First-principles data

r²SCAN gives Ga$_{2}$AlP$_{3}$ [C222] a lowest optical phonon at the zone centre (negative if imaginary) of 103.8 cm⁻¹, a mean lattice thermal conductivity at 300 K of 44.10 W/(m K) and a mean lattice thermal conductivity at 300 K with a single isotope of each element of 45.06 W/(m K).
LMBJ gives Cd$_{6}$S$_{5}$Se [C222] a hole mass (harmonic mean over directions) of 0.524 m_e.
MACE-MPA-0 (machine-learned potential) predicts that VAu$_{4}$ [I4/mmm] (biaxial ε$_{∥}$ = -3%, (001) plane) has an energy relative to the unstrained cell of 14.81 meV/atom and a mean in-plane stress, positive in tension of -5.165 GPa.
GGA-PBEsol predicts that CaPdO$_{3}$ [R-3] has a shear modulus (Hill average) of 48.85 GPa, a Young's modulus (Hill average) of 131.5 GPa, an elastic constant C11 of 214.2 GPa, an elastic constant C12 of 138.7 GPa and an elastic constant C13 of 102.8 GPa.
GGA-PBEsol predicts that TaSiSb [P4/nmm] has an elastic constant C33 of 285.2 GPa, an elastic constant C44 of 107.4 GPa, a Drude plasma energy (mean over directions) of 2.593 eV, a Drude plasma energy (in the basal plane) of 2.594 eV, a Drude plasma energy (along c) of 2.593 eV and a resistivity times mean free path, ρλ (mean over directions) of 36.40 10⁻¹⁶ Ω m².
rVV10 predicts that trigonal S1 Se1 Sn6 Te4 [P3m1] (at the lattice parameters of Ge6SSeTe4) (remark: doubtful) has a density of states within about 0.4 eV of the Fermi level of 0.169 states/eV per atom.
r2SCAN+SOC predicts that BaIrF$_{6}$ [R-3m] has a largest spin moment on one atom of 0.382 μB and a largest orbital moment on one atom, in size of 0.569 μB.
DFT-LDA predicts that Li$_{3}$RhO$_{4}$ [Cmmm] (biaxial ε$_{∥}$ = -1%, (010) plane) has a net magnetic moment of 0.00 μB/atom.
r²SCAN gives In2Ga3BN6 [Pmm2] (remark: without LO-TO splitting) a highest zone-center phonon frequency of 892 cm-1.
r²SCAN gives Pt$_{7}$Au [Fm-3m] a density of states within about 0.2 eV of the Fermi level of 1.402 states/eV per atom.
HISS gives anti-ReO3 Cu$_{3}$N a theoretical smallest direct gap of 2.020 eV. In the lab, Cu3N (Pm-3m) shows a smallest direct gap of 1.79 eV (direct Tauc gap, N-rich film sputtered in pure N2 at 3.5 Pa, surface oxidised, transmission).
HSE gives BeZnGe2Bi4 [I-4] a volume of 29.7 Å³/atom.